{"compound": "chalcopyrite BeSiAs2", "method": "AFQMC on cohesion (with the RPA's size correction)", "AFQMC cohesive energy [eV atom⁻¹]": 3.86, "ratio of the correlation contribution to the total cohesive energy [%]": 43}
{"compound": "AuAl5Si4", "space_group": "P-4m2", "method": "r²SCAN", "net magnetization [μ_B/atom]": 0.00}
{"compound": "Li2RhO3", "space_group": "C2/m", "method": "r²SCAN", "shear modulus [GPa]": 52, "tensile modulus [GPa]": 136}
{"compound": "Zn2In2Se5", "space_group": "C2", "method": "r2SCAN+rVV10", "ΔEf [eV atom⁻¹]": -0.75}